Relaxed structures from a DFT study of the ligand transfer F* + SnCl4 → Cl* + SnFCl3, which hands Cl to a top Al atom (originally bonded to 5 F) on α-AlF3(01-12) at its fivefold site

They can include metastable forms and reference structures, such as a clean host or a free molecule. Learned potentials proposed many of the starting structures, and made any amorphous part.

A slab (Al48Cl4F144Sn), relaxed in r2SCAN+rVV10 with the first 56 atoms held:
197
Lattice="13.872 0 0 0.5614 13.8607 0 0 0 27.5" pbc="T T F"
F 6.68 0.451 6
F 13.616 0.451 6.001
F 3.353 3.916 6
F 10.285 3.914 6.001
F 6.958 7.379 6.001
F 13.898 7.383 6
F 3.633 10.847 6
F 10.57 10.849 6
F 1.965 0.369 7.363
F 8.901 0.369 7.363
F 3.991 1.794 7.396
F 10.927 1.794 7.397
F 5.574 3.834 7.363
F 12.509 3.834 7.362
F 0.663 5.26 7.395
F 7.6 5.259 7.396
F 2.246 7.3 7.363
F 9.181 7.299 7.362
F 4.272 8.725 7.396
F 11.207 8.725 7.395
F 5.854 10.765 7.363
F 12.791 10.765 7.363
F 0.944 12.19 7.396
F 7.88 12.19 7.396
Al 0.153 0.141 7.579
Al 7.089 0.141 7.579
Al 3.762 3.606 7.579
Al 10.697 3.606 7.58
Al 0.434 7.072 7.579
Al 7.37 7.071 7.579
Al 4.042 10.536 7.579
Al 10.978 10.537 7.579
Al 3.605 0.18 7.966
Al 10.541 0.18 7.967
Al 0.277 3.646 7.966
Al 7.214 3.645 7.967
Al 3.886 7.111 7.966
Al 10.822 7.111 7.965
Al 0.559 10.576 7.966
Al 7.494 10.576 7.966
F 6.93 1.913 8.076
F 13.866 1.913 8.076
F 2.002 3.298 8.083
F 8.938 3.297 8.086
F 3.603 5.378 8.076
F 10.539 5.378 8.075
F 5.611 6.763 8.085
F 12.546 6.763 8.082
F 7.211 8.843 8.075
F 14.147 8.843 8.077
F 2.283 10.227 8.084
F 9.219 10.228 8.083
F 3.883 12.308 8.076
F 10.819 12.308 8.077
F 5.891 13.693 8.084
F 12.827 13.693 8.084
F 4.139 3.338 9.422
F 11.08 3.333 9.419
F 0.813 6.804 9.421
F 4.419 10.274 9.425
F 11.357 10.271 9.424
F 1.094 13.735 9.422
F 8.027 13.73 9.422
F 7.731 6.821 9.455
F 3.293 0.605 9.616
F 10.226 0.601 9.616
F 6.891 4.073 9.608
F 13.841 4.069 9.615
F 3.59 7.538 9.617
F 10.517 7.535 9.614
F 7.184 10.988 9.619
F 14.117 11.001 9.615
F 5.455 0.601 10.885
F 12.392 0.596 10.876
F 0.671 2.016 10.88
F 7.601 2.008 10.856
F 2.134 4.067 10.886
F 9.067 4.051 10.872
F 4.279 5.481 10.88
F 11.226 5.473 10.872
F 5.744 7.528 10.939
F 12.681 7.531 10.871
F 0.949 8.948 10.881
F 7.885 8.942 10.93
F 2.408 10.998 10.878
F 9.346 10.993 10.876
F 4.553 12.416 10.885
F 11.491 12.41 10.888
Al 0.272 0.277 11.137
Al 7.208 0.274 11.139
Al 3.885 3.744 11.137
Al 10.823 3.739 11.132
Al 0.555 7.207 11.139
Al 4.159 10.674 11.144
Al 11.095 10.667 11.142
Al 7.499 7.201 11.212
Al 7.35 3.736 11.322
Al 10.969 7.205 11.349
Al 3.741 0.282 11.353
Al 10.679 0.277 11.352
Al 0.419 3.746 11.35
Al 4.025 7.214 11.356
Al 0.695 10.676 11.35
Al 7.632 10.674 11.358
F 3.49 2.046 11.616
F 10.433 2.041 11.613
F 5.599 3.41 11.604
F 12.54 3.413 11.609
F 7.105 5.482 11.62
F 14.037 5.507 11.614
F 2.268 6.883 11.598
F 9.229 6.859 11.606
F 3.766 8.979 11.615
F 10.715 8.969 11.616
F 5.874 10.36 11.617
F 12.814 10.352 11.611
F 7.379 12.444 11.609
F 14.318 12.44 11.613
F 2.549 13.82 11.615
F 9.486 13.82 11.616
F 13.831 0.743 12.873
F 6.906 0.753 12.883
F 3.607 4.211 12.883
F 10.515 4.198 12.867
F 14.135 7.67 12.881
F 3.844 11.144 12.88
F 10.789 11.132 12.879
F 7.715 3.393 13.039
F 7.245 7.611 12.956
F 4.131 0.009 13.074
F 11.069 0.013 13.074
F 0.821 3.471 13.066
F 4.358 6.937 13.075
F 11.399 6.931 13.056
F 1.084 10.403 13.069
F 8.031 10.444 13.071
F 7.88 5.53 14.281
F 9.384 7.568 14.333
F 2.113 0.636 14.423
F 9.057 0.657 14.42
F 4.265 2.148 14.389
F 11.237 2.143 14.42
F 12.682 4.111 14.369
F 0.94 5.602 14.402
F 4.53 9.083 14.428
F 11.494 9.079 14.444
F 12.938 11.042 14.41
F 5.996 11.055 14.409
F 1.217 12.54 14.397
F 8.157 12.556 14.429
Al 0.371 0.412 14.519
Al 7.316 0.424 14.531
Al 3.977 3.878 14.535
Al 10.944 3.875 14.512
F 5.741 4.078 14.547
Al 0.649 7.348 14.537
F 2.389 7.564 14.476
Al 4.26 10.82 14.529
Al 11.195 10.814 14.53
Al 7.651 7.294 14.69
Al 7.534 3.852 14.816
Al 3.879 0.404 14.911
Al 10.823 0.399 14.916
Al 0.552 3.866 14.909
Al 4.17 7.327 14.915
Al 11.092 7.326 14.893
Al 0.828 10.798 14.908
Al 7.762 10.787 14.91
F 9.302 3.519 15.041
F 5.926 6.972 15.02
F 5.686 0.122 15.104
F 12.623 0.088 15.107
F 0.239 2.066 15.107
F 2.346 3.54 15.092
F 3.834 5.512 15.14
F 10.788 5.511 15.107
F 12.896 7.02 15.096
F 0.515 9.001 15.129
F 7.443 9.022 15.077
F 2.628 10.503 15.102
F 9.572 10.496 15.107
F 4.134 12.47 15.143
F 11.07 12.466 15.132
F 7.202 2.084 15.17
F 8.026 6.892 16.411
F 10.523 0.83 16.494
F 3.593 0.863 16.484
F 7.384 4.359 16.477
F 3.928 7.718 16.515
F 10.796 7.678 16.494
F 0.531 11.232 16.485
F 7.47 11.224 16.489
Cl 14.026 4.375 16.953
Cl 9.896 4.303 18.139
Sn 8.103 5.735 18.09
Cl 6.027 5.257 18.924
Cl 8.773 7.549 19.323
